Calculated properties

According to DFT-LDA, AuCo3 in Pm-3m, #221 has a magnetic moment of 1.2 Bohr magnetons per atom.
According to PET-MAD-S 1.6 (machine-learned potential), Hg5S4Se in I-4m2, #119 has a bulk elastic modulus of 52 GPa.
At the GGA-PBEsol level, VNbMo2 in P2/m shows a softest optical mode frequency at q = 0 (negative if unstable) of 188.4 cm^-1.
According to GGA-PBE, HfN6Ta3Zr2 in Pmm2, #25 has a density of 12.05 g/cm^3, a mean nearest-neighbour distance of 2.229 Å, a unit cell dimension a of 3.179 Å, a lattice parameter b of 4.487 Å, a cell length c of 9.544 Å and an average distance from the Zr site to its 6 nearest neighbors of 2.258 Å.